Computed values

Crystal	Case	Theory	Remark	Charge state adopted at the electrode's Fermi energy [e]	Electrons donated by the defect to the electrode (Bader)
an O vacancy in a stack of monoclinic HfO2(010) between TiN(001) electrodes with 3.7 more O per nm²	9.2 Å from the electrode's outer plane at interface 2, in the monoclinic HfO2, at a site bonded to 3 Hf, 9.4×10¹³ per cm²	LAK	one site in one model; another charge is nearly as low	1	0.58